With RPBE on rescaled r²SCAN geometries, we obtain for a freestanding nanowire (growth direction [100], diameter 0.42 nm) of Co1 Si2 (Fm-3m) (longitudinal transport at 300 K, one 6-atom Co2Si4 unit per period) (remark: not checked against measurements) a ballistic-limit conductance (chemical potential shift Δμ = -0.2 eV) of 2.07 G₀, a ballistic-limit conductance (chemical potential shift Δμ = -0.1 eV) of 1.62 G₀, a ballistic-limit conductance (chemical potential shift Δμ = +0.1 eV) of 1.77 G₀ and a ballistic-limit conductance (chemical potential shift Δμ = +0.2 eV) of 2.07 G₀.